First-principles data

Within r2SCAN + spin-orbit coupling, C₁₂H₈Br₂N₂O₂Ru (space group Pc) is found to have a valence spin splitting of 5 meV, a valence spin splitting coefficient α of 0.07 eV Å and a conduction spin splitting of 0.00 meV.

Within DFT (r2SCAN), Hf2CTe (space group R3m) is found to have an interband ε2 (0.5 eV) of 6.6, an interband ε2 (0.75 eV) of 30, an interband ε2 (1 eV) of 27, an interband ε2 (1.25 eV) of 26, an interband ε2 (1.5 eV) of 20 and an interband ε2 (2 eV) of 14.

Bi₂ErIO₄ (space group P4/mmm) was studied in hybrid DFT (HSE06) (remark: 4f levels left out), where its computed band gap equals 2.2 eV.

Within DFT (r2SCAN), Au₃Hf₂Pd (space group P4mm) is found to have a formation energy of -0.7 eV per atom.